[r2SCAN+SOC] La2GaSe [R-3m, no. 166]: volume = 30.1 Å^3/atom
[MS-PBEl] Au3Sb [I4/mmm, no. 139]: volume = 18.9 Å^3/atom
[PET-OMat-S (machine-learned potential)] Ti3W2Al [P4/mmm, no. 123]: volume = 16.2 Å^3/atom
[r2SCAN] ZnInGaTe2S2 [P1, no. 1]: volume = 27.3 Å^3/atom
[PBEsol] La2Ge2Te [R-3m]: volume = 27.1 Å^3/atom
[r2SCAN] MgSe2 [R-3m, no. 166], +3.6% biaxial strain parallel to (0001): volume = 26.3 Å^3/atom
[HSE06] Sr2WO5 [C2/c, no. 15], -1.2% biaxial strain parallel to (001): volume = 14.4 Å^3/atom
[r2SCAN] RuPt3Cu2Al6 [I4mm, no. 107]: volume = 13.7 Å^3/atom